DFT results

We ran r2SCAN+D3(BJ) on monoclinic Te4As3PS2 (Cm) (remark: doubtful) and found that its average high-frequency dielectric constant is 25.91 and its orientationally averaged refractive index in the long-wavelength limit is 5.090.